Computed values

Formula  Space group  Functional  Remark  Result
KPdF3  Pm-3m  DFT-r2SCAN  has imaginary modes; without LO-TO splitting  top optical phonon 463 cm-1
BiCrSnO6  P4_2nm  r2SCAN+U and HSE06  -  largest shear thickness coupling k2 0.0 %; largest clamped film e31f 0.09 C/m²; largest harvesting figure 0.09 GPa
Ti2SnC MAX phase  P6_3/mmc  DFT-r2SCAN  -  plasma energy 4.6 eV; root mean square Fermi speed 0.54 ×10⁶ m/s; states of both spins at Fermi level 0.41 per eV per atom; electron phonon coupling lambda 0.27; transport electron phonon coupling 0.30; phonon energy below which half of the transport coupling lies 29 meV
K2MgB4N4H20  I4_1/a  DFT-r2SCAN  -  strongest infrared line 2322 cm-1; strongest infrared line's intensity 2795 km/mol; total infrared intensity 11698 km/mol; highest polar longitudinal frequency 3499 cm-1